buckhornite (Pb2BiAuTe2S3), r2SCAN structure, axes a < c < b | PBEsol + Boltzmann transport with a constant mean free path (remark: not checked against measurements; without dispersion, so weakly bound layers or chains may lie too far apart) | transverse Lorentz-force magnetoresistance Δρ/ρ (mean over three axes, B × MFP = 100 T nm) 1.7 % | transverse Lorentz-force magnetoresistance Δρ/ρ (mean over three axes, B × MFP = 1000 T nm) 69 % | orbital magnetoresistance with field parallel to current (average of three axes, B times mean free path = 100 T nm) 0.36 % | orbital magnetoresistance with field parallel to current (average of three axes, B times mean free path = 1000 T nm) 4.3 %
hexagonal BaPd5 (space group P6/mmm), r2SCAN structure | LAK + Boltzmann transport with a constant mean free path (remark: not checked against measurements) | transverse Lorentz-force magnetoresistance Δρ/ρ (mean over three axes, B × MFP = 100 T nm) 2.2 % | transverse Lorentz-force magnetoresistance Δρ/ρ (mean over three axes, B × MFP = 1000 T nm) 43 % | orbital magnetoresistance with field parallel to current (average of three axes, B times mean free path = 100 T nm) 1.1 % | orbital magnetoresistance with field parallel to current (average of three axes, B times mean free path = 1000 T nm) 16 %
LuRuGe (space group Pnma), r2SCAN structure, axes b < a < c | r2SCAN + Boltzmann transport with a constant mean free path (remark: not checked against measurements) | transverse Lorentz-force magnetoresistance Δρ/ρ (mean over three axes, B × MFP = 100 T nm) 1.5 % | transverse Lorentz-force magnetoresistance Δρ/ρ (mean over three axes, B × MFP = 1000 T nm) 45 % | orbital magnetoresistance with field parallel to current (average of three axes, B times mean free path = 100 T nm) 0.89 % | orbital magnetoresistance with field parallel to current (average of three axes, B times mean free path = 1000 T nm) 18 %
D022 NbPd3 (space group I4/mmm), r2SCAN structure | LAK + Boltzmann transport with a constant mean free path (remark: not checked against measurements) | transverse Lorentz-force magnetoresistance Δρ/ρ (mean over three axes, B × MFP = 100 T nm) 0.39 % | transverse Lorentz-force magnetoresistance Δρ/ρ (mean over three axes, B × MFP = 1000 T nm) 23 % | orbital magnetoresistance with field parallel to current (average of three axes, B times mean free path = 100 T nm) 0.19 % | orbital magnetoresistance with field parallel to current (average of three axes, B times mean free path = 1000 T nm) 12 %
orthorhombic Sr3In4Pb (space group Cmcm), r2SCAN structure, axes a < b < c | HSE06 + Boltzmann transport with a constant mean free path (remark: not checked against measurements) | transverse Lorentz-force magnetoresistance Δρ/ρ (mean over three axes, B × MFP = 100 T nm) 3.7 % | transverse Lorentz-force magnetoresistance Δρ/ρ (mean over three axes, B × MFP = 1000 T nm) 110 % | orbital magnetoresistance with field parallel to current (average of three axes, B times mean free path = 100 T nm) 1.0 % | orbital magnetoresistance with field parallel to current (average of three axes, B times mean free path = 1000 T nm) 13 %
orthorhombic BaAl2Si2 (space group Pnma), r2SCAN structure, axes b < a < c | HSE06 + Boltzmann transport with a constant mean free path (remark: not checked against measurements; its Fermi surface is small, so slight doping could change this greatly) | transverse Lorentz-force magnetoresistance Δρ/ρ (mean over three axes, B × MFP = 100 T nm) 4.6 % | transverse Lorentz-force magnetoresistance Δρ/ρ (mean over three axes, B × MFP = 1000 T nm) 260 % | orbital magnetoresistance with field parallel to current (average of three axes, B times mean free path = 100 T nm) 0.50 % | orbital magnetoresistance with field parallel to current (average of three axes, B times mean free path = 1000 T nm) 4.7 %
CaIn (space group Pm-3m), r2SCAN structure | r2SCAN + Boltzmann transport with a constant mean free path (remark: not checked against measurements; the lattice has imaginary phonons at 295 K in one or more functionals) | transverse Lorentz-force magnetoresistance Δρ/ρ (mean over three axes, B × MFP = 100 T nm) 1.3 % | transverse Lorentz-force magnetoresistance Δρ/ρ (mean over three axes, B × MFP = 1000 T nm) 26 % | orbital magnetoresistance with field parallel to current (average of three axes, B times mean free path = 100 T nm) 0.11 % | orbital magnetoresistance with field parallel to current (average of three axes, B times mean free path = 1000 T nm) 1.8 %
LuPt (space group Pnma), r2SCAN structure, axes b < c < a | r2SCAN + Boltzmann transport with a constant mean free path (remark: not checked against measurements) | transverse Lorentz-force magnetoresistance Δρ/ρ (mean over three axes, B × MFP = 100 T nm) 1.9 % | transverse Lorentz-force magnetoresistance Δρ/ρ (mean over three axes, B × MFP = 1000 T nm) 48 % | orbital magnetoresistance with field parallel to current (average of three axes, B times mean free path = 100 T nm) 1.1 % | orbital magnetoresistance with field parallel to current (average of three axes, B times mean free path = 1000 T nm) 23 %